According to PBEsol, a (100)-oriented surface of InCaClBr2 [No. 63] (8.5 Å thick film) has an ionization potential of 5.53 eV.
At the HSE06 level, a (100)-oriented surface of ZrHfN2O [No. 107] (8.0 Å thick film) shows a calculated band gap of 3.51 eV.
At the HSE06 level, a neutral H interstitial in SrMgAg5 [I-4m2] (28-atom cell) shows a density of states within about 0.4 eV of the Fermi level of 0.302 states/eV per atom.
According to r²SCAN+D3(BJ), ZrSiS4 [No. 10] has a volume of 20.5 Å³/atom.
According to HSE06, a (010)-oriented surface of AgPtLa2Mg4 [No. 38] (4.4 Å thick film) has a calculated band gap of 0.00 eV.
At the SevenNet-l3i5 (machine-learned potential) level, a (100)-oriented surface of InRh2La2 [No. 127] (3.8 Å thick film) shows a surface energy of 0.67 J/m2.
When bulk NbTi2 (phase not stated) is measured, the band gap is 0 eV (a metal, no gap). At the LDA level, a (001)-oriented surface of NbTi2 [No. 139] (8.7 Å thick film) shows a calculated band gap of 0.00 eV.
At the HSE12 level, Pb substituting for Ge (site 3 of 3) in Y2Pt3AlGe4 [P-4m2] (1 in 16) shows a density of states within about 0.4 eV of the Fermi level of 0.197 states/eV per atom.
At the MACE-MPA-0 (machine-learned potential) level, the (0001) surface of Au3SnBi3 [R-3] (11.3 Å film) shows a surface energy of 0.25 J/m2.
At the HSE06 level, a neutral Hg vacancy (VHg) in SnHgCu2S2Te2 [No. 5] (32-atom simulation cell, with respect to the elemental phases) (remark: doubtful: it includes the strain energy of another functional's geometry) shows a formation energy of 1.89 eV.
According to PBEsol, a neutral Cd vacancy (VCd) (site 1 of 2) in Cd2MgTe3 [No. 4] (supercell of 24 atoms) (remark: doubtful: the moment doesn't fit the electron count, so bands are partly filled on this k-mesh) has a net spin moment of the cell of 0.549 μB and a largest spin moment on one atom of 0.102 μB.
According to PBEsol, a (110)-oriented film of In2AuPd (about 12 Å thick, with antimony in place of the outermost indium) (remark: doubtful) has a density of states within about 0.2 eV of the Fermi level of 0.330 states/eV per atom.
According to HSE06, Hg substituting for Ga in GaBP2 [Pmc21] (1 in 8) has a substitution energy of 2.03 eV.
According to PBEsol+DMFT, MoSSe [No. 51] has a largest lasting moment of a d shell in the paramagnet of 0.000 μB and a largest instantaneous moment of a d shell of 1.744 μB.
At the PBEsol level, Ga2AlPAs2 [No. 12] shows a volume of 17.8 Å³/atom.
At the r²SCAN level, K6H4ClF [No. 12] (remark: doubtful) shows a hole mass (harmonic mean over directions) of 3.284 m_e.